DFT results

| Compound | Symmetry | Theory | Average QTAIM atomic volume of Bi [Å^3] | Average QTAIM atomic volume of Co [Å^3] | Average QTAIM atomic volume of Se [Å^3] |
|---|---|---|---|---|---|
| BiCoSe2 | R-3m | r²SCAN | 32.5 | 10.2 | 23.8 |